Calculated properties

BiInS₂ in No. 8 | r2SCAN+rVV10 | V/N 27 Å³ per atom
NiCo₃Zr₄Si₄ in No. 6 | DFT (PBEsol) | V/N 14 Å³ per atom
Cu₂NiSi in No. 69 | DFT (PBEsol) | V/N 11 Å³ per atom
Ni₂Pd₂CaSr₃As₈ in No. 8 | MACE-MPA-0 (machine-learned potential) | V/N 21 Å³ per atom
Y4N2STeSe in Cm | r2SCAN meta-GGA | V/N 23 Å³ per atom
Ba2TiSe4 in I4/mmm | r2SCAN meta-GGA | V/N 29 Å³ per atom
ZnHf₃O in No. 63 | MACE-MPA-0 (machine-learned potential) | V/N 16 Å³ per atom
CsGeTaS₅ in No. 2 | DFT (PBEsol) | V/N 26 Å³ per atom
TaNb2WTe8 in Imm2 | rVV10 | V/N 27 Å³ per atom
Cd4Hg4Se2TeS5 in Cm | r2SCAN meta-GGA | V/N 28 Å³ per atom
OsKOCl₄ in No. 12 | rVV10 | V/N 22 Å³ per atom
Ag3PdZn2Si4 in C2 | HSE12 | V/N 18 Å³ per atom
Al₄NiRh₃ in No. 123 | MACE-MPA-0 (machine-learned potential) | V/N 13 Å³ per atom
HgMgSi₂As₄ in No. 40 | SevenNet-0 (machine-learned potential) | V/N 25 Å³ per atom
Ba3SnCl2 in Immm | PET-OMat-S (machine-learned potential) | V/N 39 Å³ per atom
ZnNi₄O₅ in No. 71 | r2SCAN meta-GGA (remark: not the ground state) | V/N 9 Å³ per atom